First-principles data

Formula	Space group	Functional	Result
CsBaLaWO6	F-43m, #216	hybrid DFT (HSE06)	theoretical energy band gap 3.92 eV
LiBa2AsTe	P63/mmc	r2SCAN+rVV10	theoretical lowest direct bandgap 1.80 eV